DFT results

Within DFT-r2SCAN, 3R-CuInO₂ (ε_[0001] = +1%, uniaxial) is found to have a frequency of the lowest Γ-point optical mode (negative values denote imaginary frequencies) of 122.7 cm^-1, an average κL at 300 K of 31.24 W m⁻¹ K⁻¹, a 300 K lattice thermal conductivity (LTC) transverse to the c axis of 25.93 W m⁻¹ K⁻¹, a c-axis κ_lat at 300 K of 41.87 W m⁻¹ K⁻¹ and an isotropic average of the lattice thermal conductivity tensor at 300 K in the absence of isotopic disorder of 32.00 W m⁻¹ K⁻¹.